formula & symmetry & method & energy of mixing from CdMgW2O8 and CdMgMo2O8 in the P2 structure [meV/atom] \\
\hline
ordered Cd$_{0.5}$Mg$_{0.5}$Mo$_{0.5}$W$_{0.5}$O$_{4}$ & P2, monoclinic & DFT-PBE & 2.027 \\